DFT results

formula	symmetry	system	functional	remark	result
3C-SiC	-	point defect Ta_C, charge state +1, off-center Ta, free-carrier scattering neglected, defect concentration 1×10²⁰ cm⁻³	HSE06 (partly with r2SCAN force constants) + T-matrix and Boltzmann transport	the same calculation in r2SCAN missed its lab check on dopants that give free carriers; the defect's scattering is probably a little low; from a small supercell, whose images affect the defect strongly	mean phonon-defect scattering rate from the force-constant change alone (2 THz) 0.33 ns⁻¹; mean phonon-defect scattering rate from the force-constant change alone (3 THz) 2.0 ns⁻¹; mean phonon-defect scattering rate from the force-constant change alone (4 THz) 8.0 ns⁻¹; mean phonon-defect scattering rate from the force-constant change alone (6 THz) 130 ns⁻¹; mean phonon-defect scattering rate from the force-constant change alone (8 THz) 220 ns⁻¹; mean phonon-defect scattering rate from the force-constant change alone (12 THz) 140 ns⁻¹
β-Ga₂O₃	No. 12	point defect Hᵢ, +1 charge state, 1 × 10²⁰ defects per cm³, excluding phonon scattering by free carriers	HSE06 (partly with r2SCAN force constants) + T-matrix and Boltzmann transport	the same calculation in r2SCAN missed its lab check on dopants that give free carriers; the defect's scattering is probably a little low; the longest shear waves are probably too slow	mean phonon-defect scattering rate from the force-constant change alone (1 THz) 0.066 ns⁻¹
wurtzite AlN	P63mc	Mo on Al's site, charge +3, no free-carrier scattering, 1e20 defects/cm³	PBEsol (partly with r2SCAN force constants) + T-matrix and Boltzmann transport	the same calculation in r2SCAN missed its lab check on dopants that give free carriers; the defect's scattering is probably a little low; from a small supercell, whose images affect the defect strongly	mean phonon-defect scattering rate from the force-constant change alone (2 THz) 0.59 ns⁻¹; mean phonon-defect scattering rate from the force-constant change alone (3 THz) 2.9 ns⁻¹; mean phonon-defect scattering rate from the force-constant change alone (4 THz) 8.7 ns⁻¹; mean phonon-defect scattering rate from the force-constant change alone (6 THz) 46 ns⁻¹; mean phonon-defect scattering rate from the force-constant change alone (8 THz) 110 ns⁻¹; mean phonon-defect scattering rate from the force-constant change alone (12 THz) 170 ns⁻¹
cubic diamond (C)	-	point defect Co_C, +1 charge state, 1 × 10²⁰ defects per cm³, excluding phonon scattering by free carriers	HSE06 (partly with r2SCAN force constants) + T-matrix and Boltzmann transport	the same calculation in r2SCAN missed its lab check on dopants that give free carriers; from a small supercell, whose images affect the defect strongly	mean phonon-defect scattering rate from the force-constant change alone (4 THz) 0.15 ns⁻¹; mean phonon-defect scattering rate from the force-constant change alone (6 THz) 0.80 ns⁻¹; mean phonon-defect scattering rate from the force-constant change alone (8 THz) 2.8 ns⁻¹; mean phonon-defect scattering rate from the force-constant change alone (12 THz) 43 ns⁻¹; mean phonon-defect scattering rate from the force-constant change alone (16 THz) 150 ns⁻¹; mean phonon-defect scattering rate from the force-constant change alone (24 THz) 95 ns⁻¹